First-principles data

monoclinic SnGeSb₄Te₈ in Cm, monoclinic by SevenNet-0 (machine-learned potential) => E_form -0.09 eV/atom
tetragonal Y₂Sc₅AlN₈ in P4/mmm, tetragonal by r2SCAN => E_form -1.91 eV/atom
orthorhombic TiGe₂O₆ in C222, orthorhombic by PBE => E_form -2.07 eV/atom
cubic ErCuSn in F-43m, cubic by SevenNet-0 (machine-learned potential) => E_form -0.61 eV/atom
rhombohedral ordered Hf₀.₅Ti₀.₅N in R3m, rhombohedral by PET-MAD-S 1.6 (machine-learned potential) => E_form -1.66 eV/atom
monoclinic In₂GaAlS₆ in Cm, monoclinic by PBE (remark: doubtful: it includes the strain energy of another functional's geometry) => E_form -0.67 eV/atom
orthorhombic W₃VS₈ in Pmm2, orthorhombic by PBE (remark: doubtful: it includes the strain energy of another functional's geometry) => E_form -0.87 eV/atom
cubic Ni₃Pd in Fm-3m, cubic by revPBE => E_form 0.11 eV/atom
monoclinic Ag₃Cu₃Sn₂ in Pm, monoclinic by PBE+D3(BJ) (remark: doubtful: it includes the strain energy of another functional's geometry) => E_form 0.02 eV/atom
Mg2HfTiO6 in Pmm2 by r2SCAN (remark: doubtful: it includes the strain energy of another functional's geometry) => E_form -3.08 eV/atom
monoclinic ordered Ge₀.₄Si₀.₆O₂ in C2, monoclinic by r2SCAN => E_form -2.49 eV/atom
tetragonal TaMoCuAl₅ in P4/mmm, tetragonal by PBEsol => E_form -0.23 eV/atom
rhombohedral TaWGe₂ in R-3m, rhombohedral by PET-OMAD-S (machine-learned potential) => E_form 0.42 eV/atom
HfSn2O6 in P-3m1 by PBEsol => E_form -2.17 eV/atom
AgCu3O2 in R-3m by PBE => E_form -0.32 eV/atom
triclinic AgGeF₆ in P-1, triclinic by SevenNet-l3i5 (machine-learned potential) => E_form -1.97 eV/atom
RhMoAl2 in P4/mmm by WC (remark: doubtful: it includes the strain energy of another functional's geometry) => E_form -0.49 eV/atom
tetragonal SrCaNb₂O₆ in P4/mmm, tetragonal by PBE (remark: doubtful: it includes the strain energy of another functional's geometry) => E_form -2.78 eV/atom
Cd6SSe2Te3 in C2/m by PET-OMat-S (machine-learned potential) => E_form -0.36 eV/atom
tetragonal Fe₂Co₃Pt₇Mn₂ in P4mm, tetragonal by SevenNet-0 (machine-learned potential) => E_form -0.10 eV/atom
antifluorite Ir₂P by r2SCAN => E_form -0.47 eV/atom
orthorhombic W₂GeSiO₈ in Cmm2, orthorhombic by LDA (remark: doubtful: it includes the strain energy of another functional's geometry) => E_form -2.27 eV/atom
orthorhombic ordered In₀.₅Ga₀.₅S in I222, orthorhombic by MACE-MPA-0 (machine-learned potential) => E_form -0.45 eV/atom
Ga2Al5P2As5 in R3m by PBE+D3 => E_form -0.50 eV/atom